DFT results

Q: What does DFT (PBEsol) give for a freestanding sheet of Y4C4IBr3 (remark: doubtful)?
A: The WF is 4.52 eV.